First-principles data

With derived from the Bethe-Salpeter equation (on r2SCAN's bands) and from G0W0 with the Bethe-Salpeter equation (from r2SCAN), we obtain for NiAs2S4 (P21/c) a relative singlet–triplet splitting (ES − ET)/ES of 36 %.
Calculations on GeTe2Se2S6O18F6 (P-1) with derived from the Bethe-Salpeter equation (on r2SCAN's bands) and from G0W0 with the Bethe-Salpeter equation (from r2SCAN) yield a relative singlet–triplet splitting (ES − ET)/ES of 73 %.